First-principles data

Crystal, Space group, Case, Method, Remark, Result
CdGa2SnAs4, I-42m, "bismuth on the tin site, 1 in 5", PBEsol, doubtful, total magnetization of the cell 0.234 μ_B; highest spin moment of any atom 0.023 μ_B
TaNb2Ge2(100) slab, P4/mbm, 10.2 Å film, PBEsol, -, density of states within about 0.2 eV of the Fermi energy 0.565 states/eV per atom
Co2HfSi2, I4/mmm, "Ge substituting for Co, 1 in 10", r2SCAN, -, ΔE_sub 2.7 eV
Fe4CoAl, -, "(110) film, about 8 Å thick, with Sn for the outermost Al", AM05, -, density of states within about 0.2 eV of the Fermi energy 0.915 states/eV per atom; spin polarization near EF -35.53 %; highest spin moment of any atom 2.687 μ_B